We ran DFT (r2SCAN) on a neutral F interstitial in BeBr2 [Ibam] (30-atom cell) and found that its total spin magnetic moment of the cell is 1 μB and its largest on-site spin moment is 0.139 μB.
We ran DFT-PBE on Se substituting for Cl in Ba2PCl [R-3m] (1 in 7) and found that its total spin magnetic moment of the cell is 1 μB and its largest on-site spin moment is 0.146 μB.
When a neutral Ta-on-Sc antisite (Ta_{Sc}) in wolframite-type ScTaO4 (24-site supercell) is calculated with RPBE, the total spin magnetic moment of the cell is 1.999 μB and the largest on-site spin moment is 0.898 μB.
When a neutral Sb-on-Ga antisite (Sb_{Ga}) in Ga1 Sb1 (32-site supercell) is calculated with DFT-PBEsol (remark: doubtful), the total spin magnetic moment of the cell is 0.500 μB and the largest on-site spin moment is 0.039 μB.
We ran DFT-PBE on a Mg substitutional on Ga (Mg_{Ga}) in Ga1 P1 (dopant: Mg, 25%) (remark: doubtful) and found that its total spin magnetic moment of the cell is 0.307 μB and its largest on-site spin moment is 0.040 μB.
We ran WC on a Pb substitutional on Li (Pb_{Li}) in tetragonal K1 Li1 Te1 [P4/nmm, #129] (+1.5% biaxial strain in the (001) plane, 1/8 doping) (remark: doubtful: the moment doesn't fit the electron count, so bands are partly filled on this k-mesh) and found that its total spin magnetic moment of the cell is 0.778 μB and its largest on-site spin moment is 0.104 μB.
When a neutral As vacancy (V_{As}) (site 4 of 6) in monoclinic As6 B5 Ga1 [Cm, #8] (36-site supercell) is calculated with DFT (r2SCAN), the total spin magnetic moment of the cell is 1 μB and the largest on-site spin moment is 0.300 μB.
When a neutral Si vacancy (V_{Si}) in orthorhombic O4 Si1 Sn1 [Cmmm, #65] (24-site supercell) is calculated with DFT-PBEsol, the total spin magnetic moment of the cell is 3.969 μB and the largest on-site spin moment is 0.488 μB.